At the AM05 level, Y10Sn3As3 (space group P-62m, No. 189) shows an electronic DOS in a window of about ±0.4 eV centered on the Fermi energy of 0.750 states/eV per atom.
At the HSE06 level, a phosphorus substitutional on carbon (site 1 of 2) in Nb2VCN2 (space group Pm, No. 6) (1 in 4) shows an electronic DOS in a window of about ±0.4 eV centered on the Fermi energy of 0.344 states/eV per atom.
According to HSE06, Ca2SnBi4 (space group I4/mmm, No. 139) has an electronic DOS in a window of about ±0.4 eV centered on the Fermi energy of 0.402 states/eV per atom.
At the AM05 level, an yttrium substitutional on lanthanum (next to 4 Ag and 8 Si) in La2AgSi3 (space group Fmmm, No. 69) (1 in 8) shows an electronic DOS in a window of about ±0.4 eV centered on the Fermi energy of 0.405 states/eV per atom.
At the r2SCAN-L level, a neutral Ba interstitial in BaSrPd2Ga2 (space group P-3m1) (24-atom cell) shows an electronic DOS in a window of about ±0.4 eV centered on the Fermi energy of 0.645 states/eV per atom.
According to vdW-DF2, a neutral Ni-on-Cu antisite in Rh3Ni3Cu2Al8 (space group P4/mmm) (32-atom cell) has an electronic DOS in a window of about ±0.4 eV centered on the Fermi energy of 0.399 states/eV per atom.
According to r2SCAN+SOC, Sr2Cu4GeP3 (space group P-4m2, No. 115) has an electronic DOS in a window of about ±0.4 eV centered on the Fermi energy of 0.290 states/eV per atom.
At the r2SCAN+SOC level, a neutral antimony-on-hafnium antisite defect (15-fold site) in Hf10PtSb5 (space group C2, No. 5) (32-atom cell) shows an electronic DOS in a window of about ±0.4 eV centered on the Fermi energy of 0.595 states/eV per atom.
At the HSE06 level, a neutral scandium self-interstitial in Mg2Sc6N (space group Fm-3m, No. 225) (36-atom cell) shows an electronic DOS in a window of about ±0.4 eV centered on the Fermi energy of 0.722 states/eV per atom.
At the HSE06 level, a nitrogen substitutional on oxygen (site 1 of 4) in MgW2O6 (space group Pmn21, No. 31) (1 in 24) shows an electronic DOS in a window of about ±0.4 eV centered on the Fermi energy of 0.247 states/eV per atom.
According to WC, a gold substitutional on platinum in Pt2B (space group P63/mmc, No. 194) (1 in 16) has an electronic DOS in a window of about ±0.4 eV centered on the Fermi energy of 0.474 states/eV per atom.
According to HSE06, a neutral nitrogen vacancy in Zr8ZnN4 (space group P-1, No. 2) (26-atom cell) has an electronic DOS in a window of about ±0.4 eV centered on the Fermi energy of 0.469 states/eV per atom.
According to rMS-RPBEl, a neutral gallium-on-germanium antisite defect in CaRh3GaGe (space group P-6m2, No. 187) (36-atom cell) has an electronic DOS in a window of about ±0.4 eV centered on the Fermi energy of 0.477 states/eV per atom.
According to rev-vdW-DF2, a hafnium substitutional on zirconium (13-fold site) in Zr5Ru (space group C2/m, No. 12) (1 in 30) has an electronic DOS in a window of about ±0.4 eV centered on the Fermi energy of 1.158 states/eV per atom.
At the PBEsol level, a neutral barium vacancy (next to 4 Cu and 8 Sn) in Ba2CuSn3 (space group Fmmm, No. 69) (24-atom cell) shows an electronic DOS in a window of about ±0.4 eV centered on the Fermi energy of 0.479 states/eV per atom.
According to HSE06, La3YBi3Sb (space group Amm2) has an electronic DOS in a window of about ±0.4 eV centered on the Fermi energy of 0.096 states/eV per atom.